InZn2Sc3O8 (space group #8)
functional: MACE-MPA-0 (machine-learned potential)
formation energy per atom: -2.65 eV per atom

Sn2Ag2Ni3Pd (space group #6), under biaxial strain of +0.75% in the (010) plane
functional: SevenNet-0 (machine-learned potential)
cell volume per atom: 15.7 Å³/atom